{"compound": "Hf-Pd-Pt compound Hf2PdPt5", "space_group": "I4/mmm, #139", "method": "DFT-r2SCAN", "mass density [g cm⁻³]": 18.64, "mean distance to the closest neighbouring atom [angstrom]": 2.828, "a-axis lattice constant [angstrom]": 5.667, "unit-cell parameter c [angstrom]": 7.984, "average distance from Pd to its 12 nearest neighbors [angstrom]": 2.830, "average distance from Pt to its 12 nearest neighbors [angstrom]": 2.830}
{"compound": "W-Ru-Cu compound WRu3Cu2", "space_group": "P4/mmm, #123", "method": "DFT-r2SCAN", "mass density [g cm⁻³]": 12.69, "mean distance to the closest neighbouring atom [angstrom]": 2.610, "a-axis lattice constant [angstrom]": 2.748, "unit-cell parameter c [angstrom]": 10.64, "mean bond length between the Ru site and its 12 nearest neighbours [angstrom]": 2.670}
{"compound": "PbGe5C2", "space_group": "Pmm2", "method": "DFT-r2SCAN", "mass density [g cm⁻³]": 6.589, "mean distance to the closest neighbouring atom [angstrom]": 2.050, "a-axis lattice constant [angstrom]": 3.747, "unit-cell parameter b [angstrom]": 7.474, "unit-cell parameter c [angstrom]": 5.349, "average distance from C to its 4 nearest neighbors [angstrom]": 2.118}
{"compound": "ScPt2In", "space_group": "Cmcm", "method": "DFT-r2SCAN", "mass density [g cm⁻³]": 13.07, "mean distance to the closest neighbouring atom [angstrom]": 2.797, "a-axis lattice constant [angstrom]": 5.890, "unit-cell parameter b [angstrom]": 10.01, "unit-cell parameter c [angstrom]": 4.741, "mean bond length between the Sc site and its 12 nearest neighbours [angstrom]": 2.928}
{"compound": "ScBiSbInO6", "space_group": "R3, #146", "method": "DFT-PBEsol", "mass density [g cm⁻³]": 6.873, "mean distance to the closest neighbouring atom [angstrom]": 2.076, "a-axis lattice constant [angstrom]": 5.797, "unit-cell parameter c [angstrom]": 14.61, "average distance from Bi to its 6 nearest neighbors [angstrom]": 2.417, "average distance from Sb to its 6 nearest neighbors [angstrom]": 2.382}
{"compound": "WCuAl", "space_group": "Imma", "method": "DFT-r2SCAN", "mass density [g cm⁻³]": 11.39, "mean distance to the closest neighbouring atom [angstrom]": 2.533, "a-axis lattice constant [angstrom]": 4.776, "unit-cell parameter b [angstrom]": 4.955, "unit-cell parameter c [angstrom]": 6.760, "mean bond length between the W site and its 16 nearest neighbours [angstrom]": 2.868}
{"compound": "Ti-Au-In compound TiAuIn", "space_group": "F-43m, #216", "system": "under biaxial strain of +1% in the (001) plane", "method": "DFT-r2SCAN", "mass density [g cm⁻³]": 9.498, "mean distance to the closest neighbouring atom [angstrom]": 2.734, "minimum distance from Ti to its nearest neighbors [angstrom]": 2.734, "longest Ti bond length in the first coordination shell [angstrom]": 2.734, "lattice strain Δd/d0 of the (001) planes [%]": -1.134}
{"compound": "KFeO3 (potassium iron oxide)", "space_group": "R3, #146", "method": "DFT-HSE06", "mass density [g cm⁻³]": 3.602, "mean distance to the closest neighbouring atom [angstrom]": 1.977, "a-axis lattice constant [angstrom]": 5.032, "unit-cell parameter c [angstrom]": 18.03, "mean bond length between the K site and its 6 nearest neighbours [angstrom]": 2.709}
{"compound": "SrSc2O4 (strontium scandium oxide)", "space_group": "P21/m, #11", "expt.": "SrSc2O4 (Pnma): density = 4.59 g/cm³", "method": "DFT-PBEsol", "mass density [g cm⁻³]": 4.218, "mean distance to the closest neighbouring atom [angstrom]": 2.137, "a-axis lattice constant [angstrom]": 6.134, "unit-cell parameter b [angstrom]": 4.108, "unit-cell parameter c [angstrom]": 7.704, "conventional unit-cell parameter β [degrees]": 101.6}
{"compound": "W2Al2S5O3", "space_group": "Imm2, #44", "method": "DFT-r2SCAN", "mass density [g cm⁻³]": 5.668, "mean distance to the closest neighbouring atom [angstrom]": 2.045, "a-axis lattice constant [angstrom]": 6.290, "unit-cell parameter b [angstrom]": 8.500, "unit-cell parameter c [angstrom]": 6.904, "average distance from O to its 3 nearest neighbors [angstrom]": 2.004}
{"compound": "Ca-Mg-Ni compound CaMg2Ni2", "space_group": "I4/mmm, #139", "method": "DFT-r2SCAN", "mass density [g cm⁻³]": 3.621, "mean distance to the closest neighbouring atom [angstrom]": 2.577, "a-axis lattice constant [angstrom]": 4.158, "unit-cell parameter c [angstrom]": 10.93, "mean bond length between the Ni site and its 5 nearest neighbours [angstrom]": 2.553}
{"compound": "Ti-Mo compound Ti5Mo3", "space_group": "Im-3m, #229", "method": "DFT-r2SCAN", "mass density [g cm⁻³]": 6.846, "mean distance to the closest neighbouring atom [angstrom]": 2.748, "a-axis lattice constant [angstrom]": 6.347, "mean bond length between the Ti site and its 8 nearest neighbours [angstrom]": 2.748}
{"compound": "Ba3HfZrSnO9", "space_group": "P3m1, #156", "method": "DFT-r2SCAN", "mass density [g cm⁻³]": 7.211, "mean distance to the closest neighbouring atom [angstrom]": 2.251, "a-axis lattice constant [angstrom]": 5.897, "unit-cell parameter c [angstrom]": 7.222, "mean bond length between the Zr site and its 6 nearest neighbours [angstrom]": 2.098}
{"compound": "Ru-Pd-Al-Ga compound RuPdAlGa", "space_group": "Pmmm, #47", "method": "DFT-r2SCAN", "mass density [g cm⁻³]": 9.236, "mean distance to the closest neighbouring atom [angstrom]": 2.605, "a-axis lattice constant [angstrom]": 3.080, "unit-cell parameter b [angstrom]": 4.202, "unit-cell parameter c [angstrom]": 4.226, "mean bond length between the Al site and its 14 nearest neighbours [angstrom]": 2.783}
{"compound": "Zn-Co-In compound ZnCo2In", "space_group": "P4/mmm, #123", "method": "DFT-PBEsol", "mass density [g cm⁻³]": 9.553, "mean distance to the closest neighbouring atom [angstrom]": 2.563, "a-axis lattice constant [angstrom]": 4.146, "unit-cell parameter c [angstrom]": 3.013, "mean bond length between the Co site and its 12 nearest neighbours [angstrom]": 2.686}
{"compound": "ordered Ta0.75Nb0.25W0.5Mo0.5", "space_group": "Pmm2, #25", "method": "DFT-r2SCAN", "mass density [g cm⁻³]": 14.85, "mean distance to the closest neighbouring atom [angstrom]": 2.786, "a-axis lattice constant [angstrom]": 3.219, "unit-cell parameter b [angstrom]": 6.439, "unit-cell parameter c [angstrom]": 6.447, "mean bond length between the Mo site and its 8 nearest neighbours [angstrom]": 2.785}